Simulation summary

Compound & Case & Theory & Remark & Result \\
\hline
GaN(0001), with three F for every four top Ga atoms, after adsorbing 3.8 HF per nm² & 1.05 nm² cell & r2SCAN+rVV10 & a rebuilt layer, which a real surface needn't reach; the polar slab has an unscreened field & mean Bader charge (added F bonded to 2 Ga) -0.75 e; mean F-Ga bond length (added F bonded to 2 Ga) 1.992 Å \\
initially bare 4H-SiC(11-20), after adsorbing 0.9 HCl per nm² & 1.07 nm² cell & r2SCAN+rVV10 & - & mean Bader charge (added Cl bonded to 1 Si) -0.80 e; mean Cl-Si bond length (added Cl bonded to 1 Si) 2.065 Å \\
initially bare α-Al2O3(1-102), after replacing 6.6 O per nm² by 2 Br each & 1.22 nm² cell & r2SCAN+rVV10 & a rebuilt layer, which a real surface needn't reach & mean Bader charge (added Br bonded to 1 Al) -0.78 e; mean Br-Al bond length (added Br bonded to 1 Al) 2.251 Å \\